Simulation summary

When an unsupported (001) film with a thickness of 1.17 nm, made of tantalum arsenide in I4_1md (8-atomic-layer slab, asymmetrically terminated with tantalum on top, at 300 K, conduction along the high-conductance in-plane <100> axis) is calculated with RPBE on rescaled r2SCAN geometries (remark: not checked against measurements; a lower magnetic state may have been missed), the ballistic conductance per width (Fermi level shifted by -0.2 eV) is 6.85 G₀/nm, the ballistic conductance per width (Fermi level shifted by -0.1 eV) is 6.17 G₀/nm, the ballistic conductance per width (Fermi level shifted by +0.1 eV) is 4.38 G₀/nm and the ballistic conductance per width (Fermi level shifted by +0.2 eV) is 4.59 G₀/nm.

We ran r2SCAN+rVV10 on the etch step (*Ge)GeCl3 → *GeCl + GeCl2(g) (GeCl2 leaving; once the site has reacted with 2 HCl) on Ge(111) with one Cl bonded to every outermost Ge atom (surface unit cell of 1.25 nm²) (remark: includes the strain of a crowded layer) and found that its zero-point correction to the reaction energy (to the separated products) is -0.05 eV.